Computed values

formula	symmetry	system	theory	result	expt.
calcium monotelluride (CaTe)	F$\bar{4}$3m, #216	-	r²SCAN+rVV10	bulk elastic modulus 28 GPa	CaTe (rock-salt, Fm-3m): bulk modulus 42 GPa
calcium palladium oxide Ca$_4$PdO$_6$	R$\bar{3}$c, #167	-	r²SCAN+rVV10	mass density 4.38 g/cc; E$_{compound}$ − E$_{competing}$ phases -11 meV per atom; atomisation energy per atom 5.37 eV atom⁻¹	-
α-MnMoO4	C2/m	-	r²SCAN	net spin moment 0.0 Bohr magnetons per atom	-
Zr-Mo-Zn compound Zr$_6$MoZn$_5$	Cmmm, #65	-	r²SCAN, from the optical spectrum	free-carrier plasma energy 2.54 eV	-
Zr$_3$O$_3$N$_2$	Cmcm, #63	start: r²SCAN	G0W0@r²SCAN	lowest direct QP gap from one-shot GW starting from r2SCAN 4.54 eV; E$_g$,dir − E$_g$ (G0W0 on r2SCAN) 0.18 eV	-
BaCaSn	Pnma	temperature: 300, mass of: Ca, mass: 128.0	Boltzmann equation in r²SCAN, with Ca's mass set to 128	coherence fraction κ$_C$/(κ$_P$ + κ$_C$) at 300 K from r2SCAN BTE calculations with one element's mass modified 7.00 %; r2SCAN BTE 4ph share of heat-carrying phonon scattering at T = 300 K with mass substitution on one element 9.0 %; phonon mean free path at 50% cumulative lattice thermal conductivity at 300 K (BTE, r2SCAN, one element's mass changed) 19.4 nm; a-axis lattice thermal conductivity κ$_{lat}$ at 300 K with mass substitution on one element (r2SCAN, phonon BTE) 1.37 W/m-K; κ$_l$,b (300 K, BTE, r2SCAN, mass substitution on one element) 1.71 W/m-K; phonon thermal conductivity in the c direction at 300 K from the BTE with r2SCAN force constants and one element assigned a different mass 1.44 W/m-K	-
potassium zinc sulfide K$_2$ZnS$_2$	Ibam, #72	temperature: 300, mass of: K, mass: 200.0	Boltzmann equation in r²SCAN, with K's mass set to 200	orientation-averaged phonon thermal conductivity at 300 K from the Boltzmann transport equation using r²SCAN and a modified mass for one element 1.34 W/m-K; r2SCAN Boltzmann-transport lattice thermal conductivity κ$_l$ along the best-conducting direction at 300 K after mass substitution on one element 1.85 W/m-K; smallest principal component of the lattice thermal conductivity tensor at 300 K from the Boltzmann transport equation with r²SCAN and a modified mass for one element 0.97 W/m-K; κ$_{lat}$ anisotropy ratio (max/min) at 300 K from the r2SCAN phonon BTE with mass substitution on a single element 1.92; κ$_{lat}$ (avg., isotopically pure, 300 K, r2SCAN-BTE, mass of one element modified) 1.36 W/m-K; average phonon linewidth-to-frequency ratio at 300 K from the r2SCAN Boltzmann transport equation with the mass of one element modified 3.63 %	-
calcium beryllium telluride CaBeTe$_2$	I$\bar{4}$2d, #122	(1 0 2) face	r²SCAN	surface energy 0.3 J/m2	-